Task: estimate the LDA result for MgCdZn2O4 (C2) (C2 ordering).
Answer: average electron effective mass 0.18 m₀

Q: What does rev-vdW-DF2 give for Mo4SeTe7 (P3m1) (-1% uniaxial strain along [1-100]) (remark: doubtful)?
A: The average electron effective mass is 0.57 m₀.